Computed values

hexagonal Ca6GaSb2 in No. 189
functional: r²SCAN+rVV10
ħω_p: 1.23 eV
root-mean-square Fermi velocity: 2.68 ×10⁵ m/s
ρ0λ product: 101 ×10⁻¹⁶ Ω m²
ωp,min: 1.06 eV
plasma frequency along the direction where it is highest: 1.50 eV
ρ0λ along the best axis: 70.2 ×10⁻¹⁶ Ω m²

V4AuInC2 in P-6m2
functional: r2SCAN
ħω_p: 3.25 eV
root-mean-square Fermi velocity: 3.04 ×10⁵ m/s
ρ0λ product: 15.2 ×10⁻¹⁶ Ω m²
ωp,min: 2.79 eV
plasma frequency along the direction where it is highest: 3.45 eV
ρ0λ along the best axis: 13.0 ×10⁻¹⁶ Ω m²

MnIrPdAl in I-4m2
functional: r2SCAN
ħω_p: 3.19 eV
root-mean-square Fermi velocity: 6.37 ×10⁵ m/s
ρ0λ product: 31.5 ×10⁻¹⁶ Ω m²
ωp,min: 2.89 eV
plasma frequency along the direction where it is highest: 3.72 eV
ρ0λ along the best axis: 23.3 ×10⁻¹⁶ Ω m²

hexagonal Y3Mg3Pd2Ag in No. 189
functional: r2SCAN
ħω_p: 3.66 eV
root-mean-square Fermi velocity: 3.81 ×10⁵ m/s
ρ0λ product: 15.6 ×10⁻¹⁶ Ω m²
ωp,min: 2.86 eV
plasma frequency along the direction where it is highest: 4.87 eV
ρ0λ along the best axis: 8.79 ×10⁻¹⁶ Ω m²

hexagonal TiCo6Ge6 in No. 191
functional: r2SCAN
ħω_p: 2.63 eV
root-mean-square Fermi velocity: 2.90 ×10⁵ m/s
ρ0λ product: 22.9 ×10⁻¹⁶ Ω m²
ωp,min: 1.78 eV
plasma frequency along the direction where it is highest: 3.80 eV
ρ0λ along the best axis: 11.6 ×10⁻¹⁶ Ω m²

cubic Er6Zn23Ge in No. 225
functional: r2SCAN
ħω_p: 3.35 eV
root-mean-square Fermi velocity: 4.90 ×10⁵ m/s
ρ0λ product: 24.2 ×10⁻¹⁶ Ω m²

trigonal Ti3NbSn2C2 in No. 156
functional: r2SCAN
ħω_p: 4.25 eV
root-mean-square Fermi velocity: 4.60 ×10⁵ m/s
ρ0λ product: 14.6 ×10⁻¹⁶ Ω m²
ωp,min: 2.70 eV
plasma frequency along the direction where it is highest: 4.85 eV
ρ0λ along the best axis: 11.3 ×10⁻¹⁶ Ω m²

monoclinic Zr3Fe2Si4 in No. 12
functional: r2SCAN
ħω_p: 2.02 eV
root-mean-square Fermi velocity: 2.37 ×10⁵ m/s
ρ0λ product: 30.8 ×10⁻¹⁶ Ω m²
ωp,min: 1.81 eV
plasma frequency along the direction where it is highest: 2.19 eV
ρ0λ along the best axis: 27.7 ×10⁻¹⁶ Ω m²

tetragonal HfPt8 in No. 139
functional: r2SCAN
ħω_p: 5.82 eV
root-mean-square Fermi velocity: 4.62 ×10⁵ m/s
ρ0λ product: 7.91 ×10⁻¹⁶ Ω m²
ωp,min: 5.68 eV
plasma frequency along the direction where it is highest: 6.09 eV
ρ0λ along the best axis: 7.43 ×10⁻¹⁶ Ω m²

monoclinic Mg2AlSn in No. 11
functional: r2SCAN
ħω_p: 4.55 eV
root-mean-square Fermi velocity: 8.91 ×10⁵ m/s
ρ0λ product: 22.9 ×10⁻¹⁶ Ω m²
ωp,min: 3.29 eV
plasma frequency along the direction where it is highest: 5.28 eV
ρ0λ along the best axis: 18.6 ×10⁻¹⁶ Ω m²

tetragonal YRhGaAl4 in No. 123
functional: r2SCAN
ħω_p: 4.88 eV
root-mean-square Fermi velocity: 8.08 ×10⁵ m/s
ρ0λ product: 17.5 ×10⁻¹⁶ Ω m²
ωp,min: 3.75 eV
plasma frequency along the direction where it is highest: 5.36 eV
ρ0λ along the best axis: 14.8 ×10⁻¹⁶ Ω m²

monoclinic Rb3K2BaBr6 in No. 12
functional: r²SCAN+rVV10
ħω_p: 1.82 eV
root-mean-square Fermi velocity: 4.04 ×10⁵ m/s
ρ0λ product: 66.0 ×10⁻¹⁶ Ω m²
ωp,min: 1.32 eV
plasma frequency along the direction where it is highest: 2.38 eV
ρ0λ along the best axis: 39.6 ×10⁻¹⁶ Ω m²